Relaxed structures from a DFT study of these cases:
- the reaction Zr(OH)3* + F* + H2O(g) → Zr(OH)4* + HF(g) at a top Zr atom (originally bonded to 6 F; already out on the surface, 6.4 Å from its lattice site) on fluorinated monoclinic ZrO2(-111), with 18.0 F per nm²
- the reaction Zr(OH)4* → Zr vacancy + Zr(OH)4(g) at a top Zr atom (originally bonded to 6 F; already out on the surface, 6.4 Å from its lattice site) on fluorinated monoclinic ZrO2(-111), with 18.0 F per nm²
- the reaction Zr* + 4 F* → Zr vacancy + ZrF4(g) at a top Zr atom (originally bonded to 6 F; already out on the surface, 6.4 Å from its lattice site) on fluorinated monoclinic ZrO2(-111), with 18.0 F per nm²
- the reaction Zr* + 4 F* + 4 H2O(g) → Zr vacancy + Zr(OH)4(g) + 4 HF(g) at a top Zr atom (originally bonded to 6 F; already out on the surface, 6.4 Å from its lattice site) on fluorinated monoclinic ZrO2(-111), with 18.0 F per nm²
- a top Zr atom (originally bonded to 6 F; already out on the surface, 6.4 Å from its lattice site) carrying 3 OH (the surface has 3 F fewer) on fluorinated monoclinic ZrO2(-111), with 18.0 F per nm²
- a top Zr atom (originally bonded to 6 F; already out on the surface, 6.4 Å from its lattice site) carrying 4 OH (the surface has 4 F fewer) on fluorinated monoclinic ZrO2(-111), with 18.0 F per nm²

They can include metastable forms and reference structures, such as a clean host or a free molecule. Learned potentials proposed many of the starting structures, and made any amorphous part.

A slab (F44H4O52Zr36), relaxed in r2SCAN+rVV10 with the first 48 atoms held:
136
Lattice="11.9703 0 0 -4.9808 11.1149 0 0 0 30" pbc="T T F"
F 9.416 1.998 6.005
F 3.769 5.708 6.004
F -1.879 9.416 6
F 6.556 1.361 6.582
F 0.907 5.067 6.582
F 7.224 8.771 6.582
F 2.499 2.951 6.812
F 8.819 6.657 6.812
F 3.168 10.36 6.813
F -0.054 2.424 6.918
F 6.268 6.127 6.92
F 0.618 9.832 6.919
F 1.662 0.015 7.116
F 7.983 3.722 7.116
F 2.332 7.427 7.116
F 10.669 0.321 7.457
F 5.018 4.027 7.457
F -0.633 7.733 7.457
Zr 9.733 2.516 7.792
Zr 4.082 6.221 7.793
Zr -1.568 9.925 7.79
O 4.276 0.652 7.855
O -1.375 4.358 7.854
O 4.945 8.062 7.856
Zr 6.382 0.217 8.083
Zr 0.73 3.923 8.081
Zr 7.05 7.628 8.082
Zr 3.832 2.529 8.253
Zr -1.818 6.235 8.253
Zr 4.502 9.94 8.254
F 8.421 0.907 8.529
F 2.77 4.612 8.528
F -2.88 8.319 8.529
Zr 0.496 0.382 8.725
Zr 6.815 4.087 8.724
Zr 1.165 7.793 8.724
F 1.828 2.098 8.913
F 8.149 5.802 8.914
F 2.499 9.507 8.915
O 5.924 2.207 8.965
O 0.273 5.912 8.964
O 6.593 9.617 8.966
O -0.662 2.122 9.224
O 5.658 5.827 9.225
O 0.008 9.533 9.225
O 8.57 3.279 9.473
O 2.92 6.984 9.473
O -2.73 10.69 9.473
O 3.847 2.973 10.201
O -1.805 6.663 10.192
O 4.523 10.369 10.196
O 6.65 0.248 10.517
O 1.003 3.94 10.511
O 7.331 7.636 10.522
O 0.224 0.284 10.841
O 6.546 3.994 10.842
O 0.892 7.701 10.835
Zr 5.533 2.032 11.138
Zr -0.079 5.733 11.096
Zr 6.233 9.419 11.126
O 4.242 0.461 11.302
Zr -0.284 2.355 11.34
O -1.391 4.169 11.334
O 4.928 7.863 11.305
Zr 0.382 9.775 11.344
Zr 6.041 6.056 11.36
Zr 8.615 3.554 11.539
Zr 2.957 7.246 11.55
Zr -2.695 10.95 11.55
O 9.714 1.734 11.57
O 4.073 5.441 11.58
O -1.579 9.141 11.581
Zr 8.42 0.161 11.727
Zr 2.775 3.88 11.771
Zr -2.884 7.569 11.755
O 1.771 1.907 12.043
O 2.437 9.32 12.028
O 8.103 5.591 12.072
O 7.314 1.965 12.372
O 1.66 5.66 12.361
O -3.979 9.357 12.376
O -1.167 6.63 12.65
O 4.457 2.924 12.698
O 5.155 10.335 12.668
O -0.265 2.648 13.412
O 6.076 6.307 13.436
O 0.44 10.092 13.414
H -0.032 4.37 13.612
O 3.371 7.549 13.633
O 2.66 0.07 13.667
O 8.957 3.744 13.693
O 2.364 3.704 13.942
O -3.237 7.372 13.898
O 3.092 11.096 13.883
F 0.182 0.1 13.956
F 0.851 7.534 13.965
F 6.437 3.786 14.061
Zr 1.479 1.817 14.167
Zr 7.825 5.477 14.229
Zr 2.188 9.227 14.162
O -0.123 4.944 14.403
F 6.242 8.698 14.364
F 5.542 1.375 14.478
Zr 7.666 1.985 14.624
Zr -1.16 7.041 14.591
Zr 5.18 10.787 14.612
Zr 4.421 3.399 14.692
Zr -3.67 9.372 14.767
Zr 1.894 5.69 14.884
O 9.72 1.552 14.997
O 3.994 5.311 15.007
O -1.573 8.95 15.002
Zr 4.898 7.116 15.083
Zr -0.738 10.808 15.105
Zr -1.479 3.434 15.294
F 3.238 1.859 15.449
F 3.981 9.322 15.439
O -2.36 5.633 15.595
O 0.322 2.311 15.824
F 6.646 5.937 15.81
F 1.033 9.642 15.772
O 8.257 3.538 15.948
F 2.67 7.288 15.926
F -2.933 10.856 15.978
F 0.192 6.642 16.082
F 6.49 10.377 16.073
F 7.372 1.009 16.25
F 5.452 3.195 16.32
F 8.114 8.237 16.289
F 1.848 4.576 16.431
H -2.514 5.677 16.55
H 0.606 2.372 16.744
F 4.498 0.156 16.921
H 7.971 3.428 16.864
F 5.152 7.595 16.899
F -1.315 3.781 17.183

A slab (F44H4O52Zr36), relaxed in r2SCAN+rVV10 with the first 48 atoms held:
136
Lattice="11.9703 0 0 -4.9808 11.1149 0 0 0 30" pbc="T T F"
F 9.416 1.998 6.005
F 3.769 5.708 6.004
F -1.879 9.416 6
F 6.556 1.361 6.582
F 0.907 5.067 6.582
F 7.224 8.771 6.582
F 2.499 2.951 6.812
F 8.819 6.657 6.812
F 3.168 10.36 6.813
F -0.054 2.424 6.918
F 6.268 6.127 6.92
F 0.618 9.832 6.919
F 1.662 0.015 7.116
F 7.983 3.722 7.116
F 2.332 7.427 7.116
F 10.669 0.321 7.457
F 5.018 4.027 7.457
F -0.633 7.733 7.457
Zr 9.733 2.516 7.792
Zr 4.082 6.221 7.793
Zr -1.568 9.925 7.79
O 4.276 0.652 7.855
O -1.375 4.358 7.854
O 4.945 8.062 7.856
Zr 6.382 0.217 8.083
Zr 0.73 3.923 8.081
Zr 7.05 7.628 8.082
Zr 3.832 2.529 8.253
Zr -1.818 6.235 8.253
Zr 4.502 9.94 8.254
F 8.421 0.907 8.529
F 2.77 4.612 8.528
F -2.88 8.319 8.529
Zr 0.496 0.382 8.725
Zr 6.815 4.087 8.724
Zr 1.165 7.793 8.724
F 1.828 2.098 8.913
F 8.149 5.802 8.914
F 2.499 9.507 8.915
O 5.924 2.207 8.965
O 0.273 5.912 8.964
O 6.593 9.617 8.966
O -0.662 2.122 9.224
O 5.658 5.827 9.225
O 0.008 9.533 9.225
O 8.57 3.279 9.473
O 2.92 6.984 9.473
O -2.73 10.69 9.473
O 3.847 2.971 10.201
O -1.804 6.66 10.191
O 4.522 10.373 10.199
O 6.653 0.25 10.523
O 1.006 3.935 10.513
O 7.329 7.641 10.524
O 0.225 0.284 10.843
O 6.545 3.996 10.843
O 0.892 7.699 10.836
Zr 5.538 2.032 11.136
Zr -0.074 5.729 11.095
Zr 6.219 9.427 11.138
O 4.241 0.462 11.298
Zr -0.284 2.352 11.341
O -1.387 4.169 11.335
O 4.922 7.863 11.298
Zr 0.383 9.777 11.342
Zr 6.041 6.062 11.364
Zr 8.615 3.559 11.54
Zr -2.692 10.952 11.541
O 9.715 1.74 11.569
O 4.077 5.438 11.592
Zr 2.958 7.244 11.552
O -1.583 9.14 11.58
Zr 8.432 0.161 11.741
Zr -2.883 7.562 11.743
Zr 2.776 3.872 11.773
O 2.437 9.32 12.026
O 1.771 1.899 12.054
O 8.098 5.597 12.069
O 7.316 1.972 12.375
O 1.662 5.653 12.363
O -3.983 9.358 12.385
O -1.161 6.627 12.642
O 4.453 2.916 12.695
O 5.159 10.336 12.684
O -0.267 2.63 13.416
O 6.096 6.37 13.44
O 0.433 10.093 13.408
H -0.034 4.366 13.606
O 3.363 7.545 13.634
O 2.648 0.045 13.665
O 8.956 3.769 13.687
O 2.361 3.691 13.945
O -3.216 7.372 13.891
O 3.074 11.103 13.893
F 6.421 3.815 14.033
F 0.854 7.533 13.96
F 0.168 0.067 14.064
Zr 1.464 1.802 14.182
Zr 7.821 5.488 14.24
Zr 2.18 9.229 14.151
O -0.122 4.94 14.397
F 5.536 1.374 14.47
F 6.246 8.771 14.472
Zr 7.649 2.009 14.621
Zr -1.145 7.033 14.584
Zr 4.413 3.398 14.684
Zr -3.613 9.369 14.687
Zr 5.138 10.806 14.671
Zr 1.906 5.685 14.872
O 9.686 1.595 14.976
O 4.011 5.315 14.977
O -1.546 8.947 14.997
Zr 4.896 7.135 15.096
Zr -0.733 10.814 15.111
Zr -1.489 3.448 15.299
F 3.242 1.844 15.443
F 3.939 9.302 15.441
O -2.358 5.651 15.603
O 0.311 2.332 15.828
F 6.643 5.956 15.817
F 1.035 9.658 15.769
O 8.223 3.586 15.928
F 2.676 7.26 15.937
F -2.975 10.862 15.957
F 0.203 6.63 16.076
F 7.366 1.034 16.25
F 5.467 3.19 16.3
F 8.084 8.324 16.263
F 6.212 10.566 16.271
F 1.875 4.569 16.42
H -2.496 5.683 16.561
H 0.566 2.334 16.759
H 7.913 3.495 16.839
F 4.474 0.136 16.935
F 5.127 7.576 16.922
F -1.352 3.781 17.19

A slab (F44H4O52Zr36), relaxed in r2SCAN+rVV10 with the first 48 atoms held:
136
Lattice="11.9703 0 0 -4.9808 11.1149 0 0 0 30" pbc="T T F"
F 9.416 1.998 6.005
F 3.769 5.708 6.004
F -1.879 9.416 6
F 6.556 1.361 6.582
F 0.907 5.067 6.582
F 7.224 8.771 6.582
F 2.499 2.951 6.812
F 8.819 6.657 6.812
F 3.168 10.36 6.813
F -0.054 2.424 6.918
F 6.268 6.127 6.92
F 0.618 9.832 6.919
F 1.662 0.015 7.116
F 7.983 3.722 7.116
F 2.332 7.427 7.116
F 10.669 0.321 7.457
F 5.018 4.027 7.457
F -0.633 7.733 7.457
Zr 9.733 2.516 7.792
Zr 4.082 6.221 7.793
Zr -1.568 9.925 7.79
O 4.276 0.652 7.855
O -1.375 4.358 7.854
O 4.945 8.062 7.856
Zr 6.382 0.217 8.083
Zr 0.73 3.923 8.081
Zr 7.05 7.628 8.082
Zr 3.832 2.529 8.253
Zr -1.818 6.235 8.253
Zr 4.502 9.94 8.254
F 8.421 0.907 8.529
F 2.77 4.612 8.528
F -2.88 8.319 8.529
Zr 0.496 0.382 8.725
Zr 6.815 4.087 8.724
Zr 1.165 7.793 8.724
F 1.828 2.098 8.913
F 8.149 5.802 8.914
F 2.499 9.507 8.915
O 5.924 2.207 8.965
O 0.273 5.912 8.964
O 6.593 9.617 8.966
O -0.662 2.122 9.224
O 5.658 5.827 9.225
O 0.008 9.533 9.225
O 8.57 3.279 9.473
O 2.92 6.984 9.473
O -2.73 10.69 9.473
O 3.857 2.968 10.191
O -1.799 6.666 10.197
O 4.521 10.38 10.202
O 6.664 0.238 10.535
O 1.007 3.935 10.514
O 7.327 7.649 10.533
O 0.23 0.296 10.846
O 6.538 3.989 10.82
O 0.892 7.696 10.838
Zr 5.556 2.012 11.123
Zr -0.068 5.725 11.106
Zr 6.212 9.441 11.148
O 4.251 0.446 11.293
O -1.4 4.168 11.277
O 4.921 7.868 11.307
Zr 0.384 9.763 11.347
Zr -0.276 2.359 11.364
Zr 6.047 6.07 11.389
Zr 8.568 3.538 11.484
Zr 2.966 7.245 11.547
Zr -2.688 10.948 11.533
O 9.726 1.759 11.562
O 4.098 5.435 11.625
O -1.589 9.122 11.588
Zr 8.444 0.171 11.768
Zr 2.777 3.871 11.754
Zr -2.893 7.55 11.755
O 1.809 1.901 12.042
O 2.454 9.308 12.037
O 8.071 5.596 12.059
O 1.676 5.66 12.348
O 7.367 1.976 12.354
O -3.996 9.378 12.387
O 4.47 2.889 12.649
O -1.183 6.537 12.682
O 5.166 10.359 12.701
H -1.93 4.681 13.044
O -0.192 2.622 13.435
O 0.396 10.002 13.404
O 6.113 6.483 13.476
O 2.649 0.033 13.65
O 9.407 4.155 13.579
O 3.332 7.476 13.66
O 2.46 3.734 13.908
O -3.205 7.419 13.898
F 0.861 7.488 13.946
O 3.031 11.098 13.91
O 6.6 3.829 13.962
Zr 2.162 9.213 14.143
F 0.167 0.095 14.185
Zr 1.552 1.836 14.171
F 5.558 1.234 14.318
Zr 7.76 5.481 14.289
F -0.052 4.984 14.443
Zr 4.646 3.465 14.561
Zr -1.143 7.086 14.629
F 6.235 8.881 14.58
Zr -3.593 9.404 14.647
Zr 5.082 10.886 14.696
O 9.625 1.721 14.76
Zr 7.504 1.98 14.772
Zr 2.011 5.701 14.779
O 4.106 5.311 15.049
O -1.549 8.976 15.052
Zr -0.741 10.833 15.137
Zr 4.91 7.191 15.151
Zr -1.349 3.427 15.27
F 3.402 1.902 15.352
F 3.927 9.295 15.411
O -2.306 5.716 15.655
O 0.398 2.334 15.839
O 8.384 3.626 15.805
F 1.041 9.686 15.768
F 6.67 6.024 15.897
F -2.917 10.946 15.937
F 2.723 7.228 15.963
F 5.829 2.85 16.106
F 0.189 6.739 16.097
F 7.546 0.886 16.345
F 1.822 4.63 16.347
F 8.059 8.471 16.284
F 5.932 10.84 16.418
H -2.344 5.739 16.621
H 8.16 3.696 16.742
H 0.632 2.306 16.775
F 4.521 0.196 16.944
F 5.14 7.641 16.973
F -1.304 3.732 17.178

A slab (F44H4O52Zr36), relaxed in r2SCAN+rVV10 with the first 48 atoms held:
136
Lattice="11.9703 0 0 -4.9808 11.1149 0 0 0 30" pbc="T T F"
F 9.416 1.998 6.005
F 3.769 5.708 6.004
F -1.879 9.416 6
F 6.556 1.361 6.582
F 0.907 5.067 6.582
F 7.224 8.771 6.582
F 2.499 2.951 6.812
F 8.819 6.657 6.812
F 3.168 10.36 6.813
F -0.054 2.424 6.918
F 6.268 6.127 6.92
F 0.618 9.832 6.919
F 1.662 0.015 7.116
F 7.983 3.722 7.116
F 2.332 7.427 7.116
F 10.669 0.321 7.457
F 5.018 4.027 7.457
F -0.633 7.733 7.457
Zr 9.733 2.516 7.792
Zr 4.082 6.221 7.793
Zr -1.568 9.925 7.79
O 4.276 0.652 7.855
O -1.375 4.358 7.854
O 4.945 8.062 7.856
Zr 6.382 0.217 8.083
Zr 0.73 3.923 8.081
Zr 7.05 7.628 8.082
Zr 3.832 2.529 8.253
Zr -1.818 6.235 8.253
Zr 4.502 9.94 8.254
F 8.421 0.907 8.529
F 2.77 4.612 8.528
F -2.88 8.319 8.529
Zr 0.496 0.382 8.725
Zr 6.815 4.087 8.724
Zr 1.165 7.793 8.724
F 1.828 2.098 8.913
F 8.149 5.802 8.914
F 2.499 9.507 8.915
O 5.924 2.207 8.965
O 0.273 5.912 8.964
O 6.593 9.617 8.966
O -0.662 2.122 9.224
O 5.658 5.827 9.225
O 0.008 9.533 9.225
O 8.57 3.279 9.473
O 2.92 6.984 9.473
O -2.73 10.69 9.473
O 3.84 2.956 10.199
O -1.8 6.665 10.203
O 4.523 10.38 10.193
O 6.651 0.224 10.502
O 1.014 3.942 10.536
O 7.334 7.646 10.549
O 0.225 0.301 10.838
O 6.547 4.006 10.842
O 0.904 7.698 10.837
Zr 5.566 2.011 11.11
Zr -0.104 5.74 11.15
Zr 6.216 9.435 11.14
O 4.257 0.459 11.328
O -1.402 4.171 11.315
O 4.916 7.864 11.286
Zr 0.379 9.763 11.325
Zr -0.281 2.371 11.357
Zr 6.059 6.072 11.393
Zr 8.6 3.55 11.53
Zr 2.977 7.236 11.523
Zr -2.698 10.972 11.535
O 9.736 1.735 11.583
O 4.084 5.426 11.606
O -1.594 9.161 11.553
Zr 8.437 0.17 11.742
Zr 2.769 3.851 11.759
Zr -2.86 7.578 11.772
O 2.452 9.307 12.036
O 1.757 1.9 12.099
O 8.138 5.599 12.084
O 7.311 1.949 12.333
O 1.687 5.666 12.395
O -3.986 9.403 12.374
O 4.48 2.903 12.661
O -1.102 6.687 12.686
O 5.118 10.314 12.677
O -0.225 2.77 13.437
O 6.13 6.474 13.426
O 0.395 9.946 13.407
O 8.922 3.658 13.629
O 2.653 0.047 13.673
O 3.313 7.449 13.664
F 6.474 3.871 13.923
O -3.234 7.472 13.903
O 3.049 11.113 13.898
F 0.085 0.151 13.97
O 2.443 3.668 13.953
Zr 2.183 9.22 14.125
Zr 7.914 5.49 14.234
F 5.594 1.283 14.337
Zr 1.472 1.789 14.266
F 0.88 7.48 14.305
F 0.071 5.112 14.51
F 6.223 8.862 14.504
Zr 4.518 3.351 14.595
Zr -3.639 9.466 14.644
Zr 7.641 2.041 14.705
Zr 2.125 5.693 14.665
Zr -1.21 7.103 14.705
Zr 5.079 10.839 14.67
O 9.709 1.644 14.929
Zr -1.422 3.53 15.023
O 4.168 5.253 14.957
Zr 4.974 7.141 15.122
O -1.642 9.062 15.105
Zr -0.693 10.815 15.084
O -2.262 5.514 15.195
F 3.356 1.841 15.426
F 3.925 9.265 15.416
F 1.703 0.064 15.848
F 6.691 5.947 15.796
F 1.105 9.775 15.763
O 0.251 2.306 15.862
O 8.355 3.602 15.942
F 2.836 7.104 16.004
F 5.819 2.957 16.068
F 7.537 0.951 16.287
F 1.809 4.721 16.335
F 8.011 8.532 16.276
F 6.089 10.755 16.326
F -0.359 6.874 16.485
H 0.148 1.643 16.56
F 4.343 0.046 16.942
H 8.065 3.618 16.862
F 5.273 7.645 16.919
H 0.138 4.158 17.148
O -0.819 4.315 17.052
H -0.893 5.293 17.096

A slab (F44H4O52Zr36), relaxed in r2SCAN+rVV10 with the first 48 atoms held:
136
Lattice="11.9703 0 0 -4.9808 11.1149 0 0 0 30" pbc="T T F"
F 9.416 1.998 6.005
F 3.769 5.708 6.004
F -1.879 9.416 6
F 6.556 1.361 6.582
F 0.907 5.067 6.582
F 7.224 8.771 6.582
F 2.499 2.951 6.812
F 8.819 6.657 6.812
F 3.168 10.36 6.813
F -0.054 2.424 6.918
F 6.268 6.127 6.92
F 0.618 9.832 6.919
F 1.662 0.015 7.116
F 7.983 3.722 7.116
F 2.332 7.427 7.116
F 10.669 0.321 7.457
F 5.018 4.027 7.457
F -0.633 7.733 7.457
Zr 9.733 2.516 7.792
Zr 4.082 6.221 7.793
Zr -1.568 9.925 7.79
O 4.276 0.652 7.855
O -1.375 4.358 7.854
O 4.945 8.062 7.856
Zr 6.382 0.217 8.083
Zr 0.73 3.923 8.081
Zr 7.05 7.628 8.082
Zr 3.832 2.529 8.253
Zr -1.818 6.235 8.253
Zr 4.502 9.94 8.254
F 8.421 0.907 8.529
F 2.77 4.612 8.528
F -2.88 8.319 8.529
Zr 0.496 0.382 8.725
Zr 6.815 4.087 8.724
Zr 1.165 7.793 8.724
F 1.828 2.098 8.913
F 8.149 5.802 8.914
F 2.499 9.507 8.915
O 5.924 2.207 8.965
O 0.273 5.912 8.964
O 6.593 9.617 8.966
O -0.662 2.122 9.224
O 5.658 5.827 9.225
O 0.008 9.533 9.225
O 8.57 3.279 9.473
O 2.92 6.984 9.473
O -2.73 10.69 9.473
O 3.845 2.974 10.209
O -1.812 6.66 10.193
O 4.528 10.394 10.203
O 6.671 0.264 10.536
O 0.982 3.881 10.506
O 7.359 7.645 10.545
O 0.239 0.309 10.827
O 6.555 3.991 10.827
O 0.876 7.73 10.826
Zr 5.544 2.022 11.131
Zr -0.072 5.722 11.122
O 4.228 0.462 11.248
O 4.932 7.859 11.217
Zr 6.215 9.429 11.152
Zr -0.281 2.351 11.278
Zr 6.038 6.075 11.345
Zr 0.39 9.789 11.338
O -1.399 4.144 11.37
Zr 8.611 3.544 11.488
Zr -2.69 10.963 11.541
O 9.721 1.753 11.578
O 4.128 5.42 11.64
Zr 2.952 7.248 11.551
O -1.57 9.156 11.61
Zr 8.455 0.147 11.782
Zr 2.785 3.891 11.809
Zr -2.865 7.587 11.765
O 2.419 9.344 12.028
O 1.736 1.899 12.146
O 8.092 5.572 12.095
O 1.711 5.672 12.144
O 7.339 1.99 12.406
O -3.986 9.411 12.389
O 4.494 2.826 12.706
O -1.195 6.587 12.65
O 5.213 10.34 12.701
F -0.303 2.508 13.399
O 6.057 6.47 13.432
O 0.493 10.302 13.406
O 3.474 7.666 13.556
O 2.688 0.007 13.694
F 8.913 3.721 13.713
O 8.142 0.022 13.924
O 2.453 3.719 13.944
O -3.212 7.439 13.895
F 0.771 7.69 13.901
Zr 2.203 9.2 14.149
Zr 1.46 1.746 14.241
F 0.13 5.108 14.237
Zr 7.723 5.57 14.184
O 6.535 3.858 14.275
O 0.233 0.13 14.587
Zr 7.677 2.044 14.618
Zr -1.107 6.927 14.605
Zr 4.609 3.361 14.653
F 6.239 8.845 14.714
Zr -3.512 9.433 14.688
Zr 5.237 10.801 14.757
F 9.748 1.697 14.928
O -1.414 8.894 14.949
O 5.759 1.482 15.087
Zr 4.769 7.095 15.094
Zr -0.64 10.824 15.069
O 3.988 5.23 15.153
F 3.301 1.78 15.343
F -2.484 5.58 15.425
F 3.903 9.241 15.44
Zr 1.822 5.142 15.456
F 2.481 7.102 15.736
F 0.919 3.02 15.757
F 6.684 6.101 15.844
F 1.048 9.661 15.787
F -2.575 10.754 16.115
F 0.128 6.374 16.212
F 8.144 8.521 16.34
O 7.731 0.671 16.514
O 7.621 3.101 16.54
H 7.307 4.014 16.597
F 5.354 10.928 16.702
H 8.593 0.528 16.947
O 4.927 3.28 16.873
F 4.847 7.421 16.972
O 4.701 0.254 17.182
F 2.291 4.602 17.223
Zr 6.183 1.704 17.384
H 4.351 3.842 17.409
H 3.928 0.11 17.74
F 6.365 1.816 19.269

A slab (F44H4O52Zr36), relaxed in r2SCAN+rVV10 with the first 48 atoms held:
136
Lattice="11.9703 0 0 -4.9808 11.1149 0 0 0 30" pbc="T T F"
F 9.416 1.998 6.005
F 3.769 5.708 6.004
F -1.879 9.416 6
F 6.556 1.361 6.582
F 0.907 5.067 6.582
F 7.224 8.771 6.582
F 2.499 2.951 6.812
F 8.819 6.657 6.812
F 3.168 10.36 6.813
F -0.054 2.424 6.918
F 6.268 6.127 6.92
F 0.618 9.832 6.919
F 1.662 0.015 7.116
F 7.983 3.722 7.116
F 2.332 7.427 7.116
F 10.669 0.321 7.457
F 5.018 4.027 7.457
F -0.633 7.733 7.457
Zr 9.733 2.516 7.792
Zr 4.082 6.221 7.793
Zr -1.568 9.925 7.79
O 4.276 0.652 7.855
O -1.375 4.358 7.854
O 4.945 8.062 7.856
Zr 6.382 0.217 8.083
Zr 0.73 3.923 8.081
Zr 7.05 7.628 8.082
Zr 3.832 2.529 8.253
Zr -1.818 6.235 8.253
Zr 4.502 9.94 8.254
F 8.421 0.907 8.529
F 2.77 4.612 8.528
F -2.88 8.319 8.529
Zr 0.496 0.382 8.725
Zr 6.815 4.087 8.724
Zr 1.165 7.793 8.724
F 1.828 2.098 8.913
F 8.149 5.802 8.914
F 2.499 9.507 8.915
O 5.924 2.207 8.965
O 0.273 5.912 8.964
O 6.593 9.617 8.966
O -0.662 2.122 9.224
O 5.658 5.827 9.225
O 0.008 9.533 9.225
O 8.57 3.279 9.473
O 2.92 6.984 9.473
O -2.73 10.69 9.473
O 3.841 2.974 10.215
O -1.812 6.655 10.195
O 4.531 10.404 10.201
O 6.666 0.259 10.533
O 0.99 3.881 10.518
O 7.36 7.642 10.544
O 0.238 0.308 10.83
O 6.559 4.001 10.823
O 0.88 7.728 10.829
Zr 5.527 2.026 11.13
Zr -0.063 5.724 11.125
O 4.225 0.458 11.248
O 4.933 7.861 11.211
Zr 6.218 9.425 11.156
Zr -0.272 2.35 11.285
Zr 0.39 9.789 11.339
O -1.391 4.146 11.359
Zr 6.043 6.073 11.351
Zr 8.623 3.566 11.472
Zr -2.691 10.958 11.545
O 9.725 1.758 11.6
O 4.129 5.42 11.638
Zr 2.957 7.241 11.551
O -1.572 9.151 11.61
Zr 8.461 0.137 11.767
Zr 2.797 3.886 11.837
Zr -2.865 7.578 11.77
O 2.425 9.347 12.029
O 8.091 5.576 12.111
O 1.745 1.896 12.153
O 1.714 5.67 12.161
O 7.344 1.996 12.353
O -3.993 9.403 12.389
O 4.519 2.826 12.731
O -1.193 6.582 12.654
O 5.189 10.328 12.703
F -0.293 2.506 13.406
O 6.051 6.467 13.43
O 0.495 10.295 13.404
O 3.476 7.662 13.55
F 8.928 3.733 13.693
O -2.294 11.103 13.685
O -3.208 7.44 13.907
F 0.76 7.689 13.901
O 8.127 0.036 13.967
O 2.463 3.714 13.97
Zr 2.195 9.185 14.144
Zr 1.477 1.733 14.25
Zr 7.708 5.577 14.219
O 6.546 3.858 14.284
F 0.116 5.098 14.26
Zr 7.661 2.065 14.481
O 0.221 0.132 14.563
Zr -1.117 6.929 14.612
Zr 4.623 3.379 14.721
F 6.231 8.847 14.708
Zr -3.519 9.438 14.688
Zr 5.238 10.805 14.763
F 9.712 1.69 14.964
O -1.416 8.899 14.977
O 5.865 1.425 15.144
Zr 4.766 7.111 15.106
Zr -0.637 10.814 15.083
O 3.989 5.24 15.183
F 3.359 1.755 15.307
F -2.482 5.574 15.435
F 3.89 9.248 15.436
Zr 1.813 5.156 15.467
F 2.468 7.12 15.72
F 0.931 2.974 15.773
F 6.662 6.184 15.834
F 1.083 9.696 15.791
F -2.623 10.802 16.087
F 0.117 6.399 16.214
F 8.133 8.549 16.348
O 7.808 2.754 16.481
F 5.362 10.872 16.701
O 5.024 3.248 16.817
H 8.679 2.63 16.879
F 4.811 7.446 16.983
O 4.64 0.214 17.169
F 2.192 4.647 17.243
H 4.761 3.962 17.409
Zr 6.236 1.557 17.464
O 7.653 0.266 17.593
H 3.539 10.961 17.609
H 3.811 0.248 17.661
F 5.99 2.173 19.247
